monoclinic ZrO₂, V_O-Ga_Zr pair, charge -2, spin 1/2, on the O site with 3 Zr at a mean 2.09 Å, about C1 symmetry, nucleus: Zr with 6 O at 2.11 to 2.26 Å, with the most spin; r²SCAN on HSE06 geometries (remark: hardly checked against measurements for such a metal; much of the isotropic part may be the PAW potential's error; the isotropic part is numerically unsure by about 3 MHz; the orbital term is left out, and may be large; the isotropic part lacks core polarization; in a test radical the isotropic part was over 25% off the all-electron value); isotropic component of the ⁹¹Zr hyperfine tensor: 53.8 MHz